First-principles data

NiPt (C2/m), neutral Pt vacancy (next to 8 Ni and 4 Pt), 32-atom cell by DFT (PBEsol) (remark: doubtful: it relaxed to a cell whose proportions differ from the given one's by over 8%) => density of states within about 0.4 eV of the Fermi level 1.489 states/eV per atom, spin polarisation near the Fermi level -41.99 %, net spin moment of the cell 15.71 μB, largest spin moment on one atom 0.836 μB
ZrCaN₂ (R3̄m), neutral V_N center, pure-element reservoirs, 28-atom supercell by vdW-DF2 (remark: doubtful: it includes the strain energy of another functional's geometry) => formation energy 3.7 eV
Sn₂Pb₃SSe₄ (I4/mmm), (100) surface, 8.5-Å-thick slab by HSEsol (remark: doubtful: it includes the strain energy of another functional's geometry) => surface energy 0.3 J/m2
AuZr₂B₂ (Cmmm) by HSE06 hybrid DFT (remark: doubtful: it includes the strain energy of another functional's geometry) => formation energy -0.8 eV/atom
BiAu₃Pd₁₂ (P4/mmm), Ag_Pd center (site 3 of 5), 1/24 substitution by DFT (PBEsol) => substitution energy -0.1 eV
In2AsSb (I-42d), P substituting for As, 1 in 8 by r2SCAN+D3(BJ) (remark: doubtful: it includes the strain energy of another functional's geometry) => substitution energy 0.1 eV
CsCaP (P4/nmm), neutral P vacancy, 48-atom cell by DD-r2SCANH => theoretical widest gap near the Fermi level 1.444 eV, largest spin moment on one atom 0.027 μB
TiHf₄C₅ (I4/m) by r2SCAN+SOC => density of states within about 0.4 eV of the Fermi level 0.120 states/eV per atom
WTaGe₂Si₂ (P4/mmm) by DFT (PBEsol) => volume 15 Å³/atom
Sn₄GeSi₃ (P1), neutral V_Sn center (next to 2 Si and 2 Sn), pure-element reservoirs, 32-atom supercell by MACE-MPA-0 (machine-learned potential) => formation energy 0.8 eV
CoAl2 (P4/mmm), neutral Co vacancy, 24-atom cell, Al-rich by r2SCAN+rVV10 => formation energy 0.9 eV
Ir₂DySi₂ (I4/mmm), (100) surface, 8.1-Å-thick slab by PET-OMat-S (machine-learned potential) => surface energy 2.0 J/m2
SnScY (P4/nmm), (100) surface, 10.9-Å-thick slab by BEEF-vdW => density of states within about 0.2 eV of the Fermi level 1.282 states/eV per atom
MnUBa₂S₄O₂ (I4/mmm) by HSE06 hybrid DFT (remark: doubtful: it includes the strain energy of another functional's geometry) => energy of mixing from Ba2UMnO6 and Ba2UMnS6 in the Fm-3m structure -113.7 meV/atom
GaAl₃Mn₃YO₁₂ (R3̄) by r2SCAN+rVV10 (remark: not the ground state) => hole mass (harmonic mean over directions) 3.317 m_e, largest spin moment on one atom 3.463 μB, energy of mixing from YMn3Al4O12 and YMn3Ga4O12 in the Im-3 structure 2.845 meV/atom
Cu₉Ag₂AlNi₃ (Cm) by mBEEF (remark: doubtful: it includes the strain energy of another functional's geometry) => formation energy 0.0 eV/atom